DFT results

* Co₂Hf (space group Fd3̄m, no. 227): PET-OMat-S (machine-learned potential) lowest optical phonon at the zone centre (negative if imaginary) 114.5 cm⁻¹
* K3SbO3 (space group I-43m): SevenNet-l3i5 (machine-learned potential) lowest optical phonon at the zone centre (negative if imaginary) 41.02 cm⁻¹
* ZrSi₄C₅ (space group R3m, no. 160), at the lattice parameters of GeSi₄C₅: PBE lowest optical phonon at the zone centre (negative if imaginary) 11.74 cm⁻¹
* BiNiRe (space group F4̄3m, no. 216): PBEsol (remark: doubtful: differences from other cells or methods may come from unequal k-meshes, smearings or other settings) lowest optical phonon at the zone centre (negative if imaginary) 110.1 cm⁻¹
* rutile TiO₂, biaxially strained by -1% in the (001) plane: PBEsol lowest optical phonon at the zone centre (negative if imaginary) 92.20 cm⁻¹
* BN, atomically thin sheet, in-plane strain: +1.6%, biaxial: r²SCAN lowest optical phonon at the zone centre (negative if imaginary) 832.1 cm⁻¹
* Co₂Cu (space group P3̄m1, no. 164): PET-OMat-S (machine-learned potential) lowest optical phonon at the zone centre (negative if imaginary) 103.6 cm⁻¹
* NbP (space group I41md), +0.75% biaxial strain in the (001) plane: PBEsol lowest optical phonon at the zone centre (negative if imaginary) 179.4 cm⁻¹